r2SCAN+SOC run on Ta4ReS10, sheet finished: density of states within about 0.2 eV of the Fermi energy = 0.444 states/eV per atom
DFT-PBE run on Na4ZrCO6 (No. 5) finished: minimum first-shell distance around Na = 2.222 Å, maximum first-shell Na–neighbour separation r_max = 2.545 Å
DFT-HSE06 run on ordered KTa0.5Nb0.5O3 (No. 123), +2.4% axial strain in the [001] direction finished: computed lowest direct bandgap = 3.155 eV
DFT-PBEsol run on rutile MgF2 (P42/mnm), +0.5% biaxial strain in the (001) plane finished: E_strain = 0.114 meV/atom, mean biaxial stress (tension positive) = 0.919 GPa
DFT-PBE run on La2CoNi7Zn2 (No. 187) finished: density of states within about 0.4 eV of the Fermi energy = 0.879 states/eV per atom, spin polarisation of the electronic states near the Fermi level = -30.44 %, largest local spin magnetic moment μ_spin = 1.136 Bohr magnetons
HSE06@PBE run on ordered Mg0.5Cd0.5S0.5Se0.5 (No. 25) finished: computed energy gap = 2.4 eV
DFT-PBEsol run on In2PSb (R-3m), +3% biaxial strain in the (0001) plane finished: unit-cell edge length a = 4.049 Å, length of lattice vector c = 20.49 Å, theoretical density = 6.545 g/cm³, average nearest-neighbour interatomic distance = 2.833 Å, minimum first-shell distance around P = 2.764 Å, maximum first-shell P–neighbour separation r_max = 2.764 Å
DFT-PBE run on ordered HgS0.5Se0.5 (No. 156), -3% isotropic strain within the (0001) plane finished: unit-cell edge length a = 4.206 Å, length of lattice vector c = 7.282 Å, theoretical density = 7.622 g/cm³, average nearest-neighbour interatomic distance = 2.599 Å, minimum first-shell distance around Se = 2.671 Å, maximum first-shell Se–neighbour separation r_max = 2.689 Å